According to r2SCAN with HSE06 band edges, Sb_Ga in ordered Ga0.875Al0.125As (F-43m, #216) (ordered alloy, Wyckoff position 4a, coordinated by 4 As at an average distance of 2.46 Å) has a ZPL (e⁻ capture at q = +2) of 0.77 eV, a relaxation energy E_rel (electron capture, initial charge +2) of 0.20 eV, a mean phonon energy ħω for electron capture at q = +2 of 21 meV, a HR factor S, lower limit (e⁻ capture, charge state +2) of 9.3, a classical electron capture barrier ΔEb (initial charge +2) of 0.42 eV and a 300 K emission peak width (FWHM) for capture of a CBM electron by the +2 charge state of 0.24 eV.
According to HSE, Cu_Cd in ordered Mg0.75Cd0.25Te (P-43m, #215) (ordered alloy) (remark: this method missed its lab check on levels) has a ZPL (e⁻ capture at q = 0) of 2.07 eV, a relaxation energy E_rel (electron capture, initial charge 0) of 0.25 eV, a mean phonon energy ħω for electron capture at q = 0 of 25 meV, a HR factor S, lower limit (e⁻ capture, charge state 0) of 9.9, a classical electron capture barrier ΔEb (initial charge 0) of 3.30 eV and an emission peak energy for radiative electron capture in charge state 0 of 1.82 eV.
At the HSE level, Pd_Si in ZrSiO4 (I41/amd, #141) shows a zero-phonon transition energy for hole capture by the q = -2 defect of 3.41 eV, a reorganisation energy λ for hole capture by a centre of charge -2 of 1.01 eV, a ⟨ħω⟩ (h⁺ capture, initial q = -2) of 70 meV, a lower-bound estimate of the Huang–Rhys parameter S for hole trapping in charge state -2 of 14.3, a classical hole capture barrier from the configuration coordinate diagram (initial charge -2) of 1.43 eV and an emission maximum assuming radiative hole capture by a center of charge -2 of 2.40 eV.
At the HSE level, Pd on Al's site in InAlP2 (P-4m2) shows a ZPL (e⁻ capture at q = 0) of 1.51 eV, a relaxation energy E_rel (electron capture, initial charge 0) of 0.18 eV, a mean phonon energy ħω for electron capture at q = 0 of 34 meV, a HR factor S, lower limit (e⁻ capture, charge state 0) of 5.3, a classical electron capture barrier ΔEb (initial charge 0) of 2.39 eV and an emission peak energy for radiative electron capture in charge state 0 of 1.32 eV.
According to HSE, Au_Si in Si2CN4 (Aea2, #41) has a ZPL (e⁻ capture at q = -1) of 3.12 eV, a relaxation energy E_rel (electron capture, initial charge -1) of 0.74 eV, a mean phonon energy ħω for electron capture at q = -1 of 96 meV, a classical electron capture barrier ΔEb (initial charge -1) of 1.90 eV, an emission peak energy for radiative electron capture in charge state -1 of 2.38 eV and a 300 K emission peak width (FWHM) for capture of a CBM electron by the -1 charge state of 0.64 eV.
According to DD-RSH-CAM, Mo on Mg's site in MgZnSe2 (P-4m2) (an ordered alloy) has a zero-phonon transition energy for hole capture by the q = 0 defect of 2.05 eV, a reorganisation energy λ for hole capture by a centre of charge 0 of 0.44 eV, a ⟨ħω⟩ (h⁺ capture, initial q = 0) of 24 meV, a lower-bound estimate of the Huang–Rhys parameter S for hole trapping in charge state 0 of 18.1, a classical hole capture barrier from the configuration coordinate diagram (initial charge 0) of 1.50 eV and an emission maximum assuming radiative hole capture by a center of charge 0 of 1.61 eV.